Q: What does r2SCAN ΔSCF on r2SCAN+rVV10 geometries give for a C atom (bonded to 3 H and Si; one of 3 alike) of intact adsorbed SiMe3(OMe) on bare monoclinic HfO2(-111) (coverage 0.76 per nm²) (remark: not checked against measurements)?
A: The core-level C 1s binding-energy shift relative to C bonded to 3 H and Si in gaseous SiMe3(OMe) is 0.36 eV, the initial-state part of the C 1s shift (relative to C bonded to 3 H and Si in gaseous SiMe3(OMe)) is 1.20 eV and the final-state (screening) part of the C 1s shift (relative to C bonded to 3 H and Si in gaseous SiMe3(OMe)) is -0.84 eV.

Task: estimate the PBEsol ΔSCF on r2SCAN+rVV10 geometries result for a C atom (in C12H15HfS; bonded to 3 C and Hf; one of 2 alike) of the adsorbed product of the step O-Hf(MeCp)2(OMe)* + H2S → O-Hf(MeCp)2(SH)* + MeOH (earlier: Hf(MeCp)2Me(OMe) binds at O-H and loses Me as CH4) on (101) face of alpha-cristobalite SiO2 carrying 4.9 hydroxyls per square nanometre as single silanols (surface coverage 0.61 nm⁻²) (remark: not checked against measurements; the product may have lower forms).
Answer: core-level C 1s binding-energy shift (relative to C bonded to 3 C and Hf in gaseous Hf(MeCp)2Me(OMe)) 0.26 eV